LDA gives HfO$_{2}$ with the monoclinic P21/c structure, In acceptors on 6.25% of the cation sublattice, O-site vacancies (1.56%) providing charge compensation (clamped to the polar phase's (111) plane at -2% biaxial strain, in its own lowest orientation, one quasi-random Hf30In2O63 cell) (remark: not checked against measurements; the monoclinic phase is strongly distorted) a mean static k value at fixed strain of 20.5, an ε$_{zz}$(0) at fixed strain, z along the film normal, long axis ≈55° and twofold axis ≈55° from z, z within its acute angle of 20.0, an average ion-clamped dielectric constant ε$_{∞}$ of 4.94, a smallest principal static relative permittivity, strain-clamped of 15.2, an intermediate principal static dielectric constant (strain-clamped) of 19.9 and a highest principal static k value at fixed strain of 26.3.
RPBE ΔSCF on r2SCAN+rVV10 geometries gives a P atom (in Cl2P; bonded to 2 Cl, and to 2 Si of the surface) of reacted PCl3 (split into Cl2P (on Ni and Si) and Cl (on Si)) on bare NiSi (010) substrate (Pnma axes, b < a, c) (coverage 0.89 per nm²) (remark: not checked against measurements; the thin slab distorts; the surface is metastable, as it has a lower form; other products may be lower) a ΔE$_{B}$(P 2p3/2) relative to P bound to 3 Cl in PCl$_{3}$(g), with the adsorbate-free work function φ added to the Fermi-referenced E$_{B}$ of -3.99 eV.
GGA-PBEsol gives Co_4 on clean monoclinic HfO$_{2}$(-111) (lowest form found, unreacted with the surface) (remark: the same calculation in r2SCAN+rVV10 missed its lab check; rests on an intact structure that is metastable against reacting with the surface) an energy gain per atom on clustering of isolated adatoms (positive if clustering is favourable) of 1.65 eV and a single-atom removal energy, referenced to an isolated adatom on the surface of 2.31 eV.
LAK on r2SCAN geometries predicts that an O atom (bonded to 1 In, 1 Ga and 2 Zn at 1.90 to 2.18 Å) in a-In–Ga–Zn–O with cation ratio In:Ga:Zn = 2:1:2 (defect-free, quenched sample 1) (remark: such values missed their lab check; a learned potential made the glass) has a ¹⁷O quadrupolar coupling constant C_Q of -2.61 MHz.